{"formula": "beta-Si3N4", "sg": "P63/m, no. 176", "case": "Cr dopant on a Si site (CrSi), charge 0, spin 1, about Cs symmetry, nucleus: Cr with 4 N at 1.79 to 1.84 Å, part of the defect and with the most spin", "xc": "r²SCAN on HSE06 geometries", "remark": "not checked against measurements", "⁵³Cr quadrupole coupling constant [MHz]": 7.08}
{"formula": "an α-In2Se3-type monolayer of In2Se3", "case": "in a form that is polar, but stacked as AbBaC, on the polar form's lattice", "xc": "r²SCAN", "remark": "not checked against measurements", "energy difference ΔE with respect to the polar phase [meV per 5-atom cell]": 6.37}
{"formula": "rutile-type TiO2 with 1 substitutional B on the Ti sublattice and 1 interstitial H per 8-formula-unit cell", "case": "stress-free P1 structure, lowest-energy arrangement identified", "xc": "HSE06 on r²SCAN+rVV10 geometries", "remark": "not checked against measurements", "calculated E_gap [eV]": 3.74}
{"formula": "bare Mo(110)", "case": "C atom (bonded to 2 H and 2 C) of intact adsorbed EtCOOH, coverage 0.89 per nm²", "xc": "r²SCAN ΔSCF on r²SCAN+rVV10 geometries", "remark": "its lab check passed, but had no case like this", "C 1s binding energy (referenced to the Fermi level, calibrated to one measured line) [eV]": 285.24}
{"formula": "W", "sg": "Im-3m, no. 229", "case": "strained along the (110) plane normal, no lateral cell relaxation", "xc": "r²SCAN", "true tensile stress σ at ε = 18% [GPa]": 51.2, "true tensile stress σ at ε = 21% [GPa]": 53.8}
{"formula": "CF2 adsorbed on GaN(0001), with NH2 on three in four of the top Ga atoms and NH3 on the rest", "case": "coverage 0.95 per nm², reacted: CHF2 (with H from the surface, on N)", "xc": "ωB97M-V//r²SCAN+rVV10", "remark": "not checked against measurements; the slab has an unscreened polarization field; other products may be lower", "reactive adsorption energy from the gas (negative if exothermic) [eV]": -2.55}
{"formula": "bare Rh(111) surface", "case": "C atom (in CH3Cl2Si; bonded to 3 H and Si) of reacted SiMeCl3 (split into CH3Cl2Si (on Rh) and Cl (on Rh)), surface coverage 1.01 nm⁻²", "xc": "PBEsol ΔSCF on r²SCAN+rVV10 geometries", "remark": "not checked against measurements; other products may be lower", "core-level C 1s binding-energy shift (relative to C bonded to 3 H and Si in gaseous SiMeCl3, after adding the adsorbate-free surface's work function) [eV]": -1.63}
{"formula": "amorphous multicomponent oxide with In, Ga and Zn cations in a mole ratio of 4:1:1", "case": "O vacancy (charge +1; the missing O was bonded to 1 In, 1 Ga and 2 Zn; nearest metals Ga at 1.7 Å, Zn at 2.3 Å, In at 2.4 Å, Zn at 2.5 Å and Zn at 3.3 Å)", "xc": "HSE06 on r²SCAN geometries", "remark": "not checked against measurements; a learned potential made the glass; it may ionize in a larger cell; this form is never the stable one in HSE06", "overall ESR hyperfine broadening from In, Ga and H nuclei (standard deviation σ) [mT]": 71.3, "rms width of the whole ESR spectrum from In, Ga and H hyperfine coupling with the dominant nucleus omitted [mT]": 48.0, "effective fraction of the ~170-atom cell over which the spin is delocalised (participation ratio)": 0.046}
{"formula": "fluorite-type CoSi2", "sg": "Fm-3m", "case": "Mo on Co's site", "xc": "RPBE", "remark": "not checked against measurements", "minimum principal component of the elastic dipole tensor (positive = expansive) [eV]": 3.2, "intermediate eigenvalue of the elastic dipole tensor (positive for lattice expansion) [eV]": 14.7, "largest principal value of the elastic dipole tensor (positive for lattice expansion) [eV]": 14.7}
{"formula": "a-In-Ga-O (cation ratio In:Ga = 3:1)", "case": "In atom (bonded to 5 O at 2.07 to 2.13 Å), melt-quench model no. 1, without defects", "xc": "r²SCAN", "remark": "such values missed their lab check, which had only other elements; a learned potential made the glass", "¹¹⁵In quadrupolar coupling constant C_Q [MHz]": -73, "electric field gradient asymmetry parameter": 0.80}
{"formula": "wz-GaN:Ca,Ge with 8.33% Ca and 8.33% Ge as percentages of all cation sites", "case": "stress-free, Ga40Ca4Ge4N48 SQS supercell, one configuration, monodomain", "xc": "HSE06", "remark": "not checked against measurements", "piezoelectric coefficient e33 [C/m2]": 0.78, "piezoelectric coefficient e31 [C/m2]": -0.39, "piezoelectric coefficient e15 [C/m2]": -0.32, "piezoelectric stress constant e31,f of a clamped thin film [C/m2]": -0.62}
{"formula": "H interstitial in an amorphous In-Ga mixed oxide (In:Ga = 1:5 by moles of metal)", "case": "S2 (180-atom structural model)", "xc": "r²SCAN", "remark": "a learned potential made the glass; the activation energy is too high, to judge by measurements", "macroscopic migration barrier, highest saddle on the easiest long-range path minus deepest-site energy, q = +1 [eV]": 1.35}